Simulation summary

According to r2SCAN+D3(BJ), C$_2$H$_8$Cl$_2$N$_4$O$_2$Zn (#2) has a m$_e$* of 0.66 mₑ.